Simulation summary

Calculations on Ca2Cu5Al2 in P4/mmm with LDA yield a volume per atom of 16 Å³/atom.
With PBEsol, we obtain for Ba2In5Al3 in P-4m2 (at 2 GPa) a volume per atom of 26 Å³/atom.
Calculations on Zn5Pb2S4Se3 in R3m, #160 with r2SCAN yield a volume per atom of 24 Å³/atom.
With r2SCAN, we obtain for CuV in P4/mmm, #123 a volume per atom of 12 Å³/atom.